Calculated properties

tetragonal Cu1 Ga4 Pt1 (P4/mmm) by r2SCAN meta-GGA → formation energy per atom -0.37 eV per atom
RuPt4Pd3 (I4/mmm) by GGA-PBEsol → formation energy per atom 0.00 eV per atom
BaMnFeP2, (100) film, about 8 Å thick by HSE06 hybrid DFT → computed band-gap energy 0.00 eV
trigonal Cs2 F6 Pt1 (P-3m1), Sr_Cs, 25% Sr doping by r2SCAN meta-GGA → net spin magnetic moment per cell 1 Bohr magnetons, maximum site-projected spin moment 0.697 Bohr magnetons
U2RhC2 (I4/mmm), (001) surface, 12.3 Å film by GGA-PBEsol → density of states N(E) averaged over approximately EF ± 0.2 eV 1.652 states/eV per atom, DOS spin polarization near EF 59.04 %, maximum site-projected spin moment 0.986 Bohr magnetons
Cs2PbSn2Te4 (C2/m), (010) surface, 8.8 Å film by GGA-PBEsol → IP 4.49 eV
tetragonal Fe2 Nb1 V1 (P4/mmm), Vac_Nb×, periodic cell with 32 atoms by r2SCAN meta-GGA (remark: doubtful) → density of states N(E) averaged over approximately EF ± 0.4 eV 0.855 states/eV per atom, DOS spin polarization near EF 10.03 %, net spin magnetic moment per cell 18.82 Bohr magnetons, maximum site-projected spin moment 2.478 Bohr magnetons
A15 Mo3Si, Mn_Si, site fraction 1/8 by HLE17 → density of states N(E) averaged over approximately EF ± 0.4 eV 0.532 states/eV per atom, DOS spin polarization near EF -1.51 %, net spin magnetic moment per cell 4.121 Bohr magnetons, maximum site-projected spin moment 3.751 Bohr magnetons
Mg3Hf3Zr (P63/m), (0001) surface, 4.9 Å film by r2SCAN+SOC → γ_surf 1.30 J m-2
hexagonal Al3 Cu2 Ir1 Y3 (P-62m) by r2SCAN meta-GGA → density of states N(E) averaged over approximately EF ± 0.4 eV 0.775 states/eV per atom
tetragonal Cr2 O6 Re1 (100) surface (P42/mnm), 6.7 Å thick by r2SCAN meta-GGA → electron work function 5.69 eV
orthorhombic In1 Ti1 (100) surface (Pmma), 9.7 Å thick by r2SCAN+SOC → density of states N(E) averaged over approximately EF ± 0.2 eV 1.292 states/eV per atom